Crystal	Symmetry	Case	Theory	Remark	Result
double perovskite YSr2SbO6	-	Cl atom occupying an O lattice site (site 3 of 3), 1 in every 24 substituted	r²SCAN+D3(BJ)	-	net spin magnetisation per cell 1 μB; largest local spin magnetic moment μ_spin 0.168 μB
zinc-blende GaP	F-43m	Na substituting for Ga, 6.25% Na	PBEsol	doubtful: the moment doesn't fit the electron count, so bands are partly filled on this k-mesh	net spin magnetisation per cell 0.889 μB; largest local spin magnetic moment μ_spin 0.088 μB
Bi4Si3O12	I-43d	W substituting for Bi, 1 in 8	PBEsol	-	net spin magnetisation per cell 3 μB
beta-MoMgO4	C2/m, monoclinic	Ti atom occupying a Mo lattice site (site 1 of 2), 1 in every 4 substituted	PBEsol	-	net spin magnetisation per cell 2 μB; largest local spin magnetic moment μ_spin 0.513 μB
M-type TaYO4	-	Ge atom occupying a Ta lattice site, 1 in every 4 substituted	DD-r²SCANH	-	net spin magnetisation per cell 1 μB; largest local spin magnetic moment μ_spin 0.282 μB
rock-salt MgSe	-	C atom occupying a Se lattice site, 1 in every 27 substituted	r2SCAN	-	net spin magnetisation per cell 2 μB
MoOCl3	P21/c	neutral O vacancy, 40-atom cell	rVV10	-	net spin magnetisation per cell 10 μB; largest local spin magnetic moment μ_spin 2.004 μB
sodalite-type Al6Ca4O13	-	Rh atom occupying an Al lattice site, 1 in every 12 substituted	PBEsol+SOC	-	net spin magnetisation per cell 1.976 μB; largest local spin magnetic moment μ_spin 1.210 μB; magnitude of the largest atomic orbital magnetic moment 0.013 μB
Ga5NbSe9	P1, triclinic	middle one of the dopant pairs	r2SCAN	-	net spin magnetisation per cell 4 μB; largest local spin magnetic moment μ_spin 1.228 μB; energy of the pair relative to the two isolated defects -0.018 eV
KNaHg2Br6	R-3	neutral Br vacancy, 40-atom cell	PBEsol	-	net spin magnetisation per cell 1 μB; largest local spin magnetic moment μ_spin 0.367 μB
gamma-InSe	-	Au atom occupying an In lattice site (site 2 of 2), dopant: Au, 25%	r²SCAN+rVV10	-	net spin magnetisation per cell 0.000 μB; largest local spin magnetic moment μ_spin 0.000 μB
Ga2Ag4Mg2OF13	P1, triclinic	dopants on nearby sites	PBEsol	-	net spin magnetisation per cell 2 μB; largest local spin magnetic moment μ_spin 0.463 μB
MgCrO4	C2/m	P substituting for O (site 3 of 5), 1 in 32	r2SCAN	-	net spin magnetisation per cell 3 μB; largest local spin magnetic moment μ_spin 0.816 μB
Ba3Sb2P	P-62m	neutral P vacancy, 36-atom cell	HSE06	doubtful	net spin magnetisation per cell 1 μB
AgSr2O2Br	R-3m, rhombohedral	Hg atom occupying an Ag lattice site, 1 in every 4 substituted	PBEsol	-	net spin magnetisation per cell 1 μB; largest local spin magnetic moment μ_spin 0.242 μB
GaS	R-3m	Ti substituting for Ga, 25% Ti	HSE06+D3(BJ)	doubtful	net spin magnetisation per cell 0.125 μB; largest local spin magnetic moment μ_spin 0.063 μB